VO(AsO4) (P21/c), (001) surface by r2SCAN+rVV10 → γ$_{surf}$ 0.31 J/m^2
Cu3SnS4 (I-42m), (112) surface by r2SCAN meta-GGA (remark: on the S side of (112), nearest to S) → r2SCAN H$_2$O(g) dissociative chemisorption barrier 0.99 eV, kinetic barrier to dissociation of surface-bound H$_2$O with the r2SCAN meta-GGA 1.22 eV, r2SCAN transition-state energy for H$_2$O dissociation 0.99 eV, dissociative chemisorption energy of H$_2$O with fragments on neighbouring sites at the r²SCAN level 0.27 eV
Sr$_2$Zn$_3$In$_5$ (Ibam) by r2SCAN meta-GGA → atomic volume 24.9 A^3/atom
Sr23ZnZr4O32 (Cm) by PBE0 → atomic volume 17.2 A^3/atom
Ta$_7$PdTe (P4/nmm) by rev-vdW-DF2 → calculated density 14.81 g/cm3, formation energy with respect to competing phases 13 meV atom⁻¹, N(E$_F$) 0.83 per eV per atom
LiSrNd3TiO8 (Cm) by r2SCAN meta-GGA (remark: 4f levels left out) → calculated band-gap energy 3.43 eV
CaNiO$_3$ (Pnma) by r2SCAN+U → bulk modulus 142 GPa
Ca$_2$ZnTiO$_5$ (Ima2) by HSE06 hybrid DFT → calculated minimum direct band gap 3.65 eV
Mg3WN4 (P63mc) by HSE06 hybrid DFT → ΔE$_f$ -0.90 eV per atom
PbSn$_3$Nb$_4$O$_{12}$F$_4$ (P$\bar{1}$) by r2SCAN+rVV10 → magnetic moment per atom 0.00 μB/atom
Sc$_{17}$SnSe$_{18}$S$_{18}$ (P1) by r2SCAN meta-GGA → ΔE$_f$ -1.62 eV per atom
Er$_8$Co$_{23}$PdB$_{16}$ (Fmmm) by r2SCAN meta-GGA → ΔE$_f$ -0.45 eV per atom